When Ca(OH)Cl [P6₃mc, hexagonal] is calculated with r2SCAN+rVV10, the elastic shear modulus is 23 GPa and the Young's modulus is 61 GPa.
We ran DFT (r2SCAN) on Ba₃ZrNb₂O₉ [P3̄m1, trigonal] and found that its elastic shear modulus is 95 GPa.
We ran DFT (r2SCAN) on NiZnAl₄ [I4/mcm, tetragonal] and found that its elastic shear modulus is 47 GPa and its Young's modulus is 123 GPa.
We ran r2SCAN+rVV10 on K₄CdAs₂ [R3̄m, rhombohedral] and found that its elastic shear modulus is 8 GPa and its Young's modulus is 21 GPa.
When Ni5GeP [P4/mmm] is calculated with DFT (r2SCAN), the elastic shear modulus is 80 GPa and the Young's modulus is 213 GPa.
When V₃AlC₂ [P6₃/mmc, hexagonal] is calculated with DFT (r2SCAN), the elastic shear modulus is 163 GPa and the Young's modulus is 389 GPa.
When MgMo₃S₄ [P1̄, triclinic] is calculated with DFT (r2SCAN), the elastic shear modulus is 50 GPa and the Young's modulus is 127 GPa.
When Mg₂MnTa₂O₈ [C2/c, monoclinic] is calculated with r2SCAN+U, the elastic shear modulus is 66 GPa and the Young's modulus is 172 GPa.
When Cu₂OF₂ [Fddd, orthorhombic] is calculated with r2SCAN+U, the elastic shear modulus is 15 GPa and the Young's modulus is 40 GPa.
We ran r2SCAN+rVV10 on MgZn₂Te₃ [Cc, monoclinic] and found that its elastic shear modulus is 20 GPa and its Young's modulus is 52 GPa.
When Y₆FeSb₂ [P6̄2m, hexagonal] is calculated with DFT (r2SCAN), the elastic shear modulus is 32 GPa and the Young's modulus is 81 GPa.
We ran DFT (r2SCAN) on V₅Si₃N [P6₃/mcm, hexagonal] and found that its elastic shear modulus is 140 GPa and its Young's modulus is 346 GPa.
We ran DFT (r2SCAN) on Mg₂GaSbN₄ [Pmn2₁, orthorhombic] and found that its elastic shear modulus is 75 GPa and its Young's modulus is 191 GPa.
When ordered Mg₀.₅Hg₀.₅Se [Pmn2₁, orthorhombic] is calculated with r2SCAN+rVV10, the elastic shear modulus is 15 GPa and the Young's modulus is 40 GPa.
When Ba₃Sc₂O₆ [I4/mmm, tetragonal] is calculated with DFT (r2SCAN), the elastic shear modulus is 49 GPa and the Young's modulus is 126 GPa.
We ran r2SCAN+rVV10 on CrBrCl₂ [C2/m, monoclinic] and found that its elastic shear modulus is 14 GPa and its Young's modulus is 35 GPa.